Simulation summary

[r²SCAN+D4] GaP (gallium phosphide), two-dimensional (2D) nanosheet: calculated bandgap energy = 1.98 eV
[DFT-PBE] Ga2TeSe, sheet, +2% uniaxial strain along a shortest lattice vector (remark: doubtful): valence band maximum below the vacuum level = 5.59 eV
[DFT-PBEsol] Mg-Pb-Bi compound MgPbBi₂ (P4/mmm, No. 123), +2.4% biaxial strain in the (001) plane: DOS near E_F (about ±0.2 eV) = 0.488 states/eV per atom, average in-plane normal stress (+ tensile, − compressive) = 0.947 GPa
[DFT-PBEsol] InGaSe2 (I222), +1% biaxial strain in the (001) plane (remark: doubtful: the gap is so narrow that the bands may be crossed or inverted): calculated bandgap energy = 0.13 eV
[PW91] Zr₃VC₄ (zirconium vanadium carbide) (Pm3̄m, No. 221), on the lattice of Zr3TaC4: net magnetic moment μ = 0.00 μB/atom
[DFT-PBEsol] Al₂CNTi₄ (P3̄m1, No. 164), -2.4% biaxial strain in the (10-10) plane: c-axis lattice parameter = 13.23 Å, calculated density = 4.407 g/cm^3, mean NN distance = 2.231 Å, min. C–1NN distance = 2.059 Å, maximum first-shell C–neighbour separation r_max = 2.089 Å, out-of-plane strain ε_⊥ for the (101̄0) orientation = 1.270 % [lab value: unstrained Ti2AlC0.5N0.5 (alloy, 211 MAX phase, P63/mmc): density = 4.2 g/cm³]
[DFT (LDA)] MoSe₂ (molybdenum diselenide), two-dimensional (2D) nanosheet, +1% biaxial strain in its plane: CBM depth below vacuum = 4.10 eV
[PET-OMat-S (machine-learned potential)] CdZn₂P₂ (cadmium zinc phosphide) (P4̄2m, No. 111), at 10 GPa: average volume per atom = 18.3 Å³ per atom
[PBE+U] LiNiMnO₄ (lithium nickel manganese oxide) (Imma, No. 74): cell parameter a = 5.720 Å, b-axis length = 5.742 Å, c-axis lattice parameter = 8.498 Å
[DFT-PBE] Co2FeIn (P4/mmm), on the lattice of Co2FeAl: mean NN distance = 2.435 Å, average nearest-neighbor distance at the 8-coordinate In site = 2.574 Å
[B3PW91] AgAsAuK₄Sb (Cm, No. 8), +0.75% biaxial strain in the (001) plane: calculated smallest direct gap = 2.162 eV
[DFT-PBE] Hf₂S₅SeTi, two-dimensional (2D) nanosheet, on the lattice of Hf2ZrS5Se: calculated bandgap energy = 0.56 eV
[DFT-HSE06] MoSTe, sheet (remark: doubtful): valence band maximum below the vacuum level = 4.75 eV
[PET-OMat-S (machine-learned potential)] PtNiGeSi (Pm): compression modulus = 137 GPa
[PET-OMAD-S (machine-learned potential)] Ti-Co-Cu compound TiCoCu₂ (P4mm, No. 99), at 1.5 GPa: average volume per atom = 12.0 Å³ per atom
[DFT-PBEsol] rhombohedral trinickel diselenide, -0.5% biaxial strain in the (0001) plane: lowest optical phonon frequency at Γ (imaginary shown as negative) = 158.6 cm-1